First-principles data

1. ScNi$_{5}$ intermetallic (P6/mmm, #191), Al-for-Ni substitution (Al$_{\mathrm{Ni}}$) (6-fold site), 6.67% Al doping: GGA-PBEsol density of states within about 0.4 eV of the Fermi level 1.049 states/eV per atom, spin polarisation near the Fermi level -6.32 %, largest spin moment on one atom 0.105 μB
2. silver silicide Ag$_{4}$Si (Cc, #9): GGA-PBEsol lattice constant a 7.667 Å, lattice constant b 7.666 Å, lattice constant c 5.694 Å
3. ZrPtSSe$_{3}$ (Cm, #8), free-standing 2D crystal, layer number N = 1: PET-OMat-S+D3(BJ) (machine-learned potential) cleavage energy 0.45 J/m²
4. Tl2ZrBr6 (C2/m): HSE mean electron effective mass 1.55 electron masses
5. Sr$_{2}$Pt$_{4}$Zn$_{3}$Ga intermetallic (P-4m2, #115), neutral Ga-on-Zn antisite defect (Ga$_{\mathrm{Zn}}$) (4-fold site), pure-element reservoirs, 30-atom supercell: r2SCAN+SOC (remark: doubtful: it includes the strain energy of another functional's geometry) formation energy -0.35 eV
6. CaLa$_{2}$Ni$_{4}$Ga$_{2}$ intermetallic (C2/m, #12), (110) facet, film 7.6 angstroms in thickness: MS-B86bl work function 2.64 eV
7. chromium gallium sulfide CrGa$_{2}$S$_{4}$ (P-3m1, #164), free-standing 2D crystal, layer number N = 1: LDA cleavage energy 0.15 J/m²
8. Ge$_{4}$SeTe$_{3}$ (Cm, #8), P-for-Se substitution (P$_{\mathrm{Se}}$), 1/4 substitution: GGA-PBEsol substitution energy 0.81 eV
9. tin tungsten molybdenum sulfide SnWMoS$_{6}$ (Cm, #8), free-standing 2D crystal, layer number N = 1: rev-vdW-DF2 ionization potential 5.75 eV
10. LaPdSn intermetallic (Pnma, #62), Ba-for-La substitution (Ba$_{\mathrm{La}}$), 1/8 substitution: GGA-PBEsol density of states within about 0.4 eV of the Fermi level 0.695 states/eV per atom
11. NiAgIn$_{4}$ intermetallic (P4/mmm, #123), neutral Ag vacancy (V$_{\mathrm{Ag}}$), 24-atom host supercell: HSE03 density of states within about 0.4 eV of the Fermi level 0.379 states/eV per atom
12. Ti$_{5}$Co$_{2}$ intermetallic (C2/c, #15), neutral native Co interstitial (Co$_{\mathrm{i}}$), 28-atom supercell, Co-rich conditions: GGA-PBEsol (remark: doubtful: it relaxed to a cell whose proportions differ from the given one's by over 8%) formation energy 0.00 eV
13. MgCd$_{2}$SSe$_{2}$ (Imm2, #44), Bi-for-Se substitution (Bi$_{\mathrm{Se}}$), 1/10 substitution: HSE lattice constant a 4.184 Å, lattice constant b 12.88 Å, lattice constant c 6.082 Å, mean distance from the doped site to its 4 nearest neighbours 2.844 Å, change in volume per atom 1.942 %
14. Ti2Co (Fd-3m), Bi substituting for Ti (6-fold site), 1 in 16: r²SCAN substitution energy 1.02 eV
15. MgHf2C (R3m), (11-20) surface, 8.1 Å film: PET-MAD-S 1.6 (machine-learned potential) surface energy 2.14 J/m²
16. tetragonal diplatinum silicide, Zn-for-Pt substitution (Zn$_{\mathrm{Pt}}$), 12.5% Zn doping: WC density of states within about 0.4 eV of the Fermi level 0.343 states/eV per atom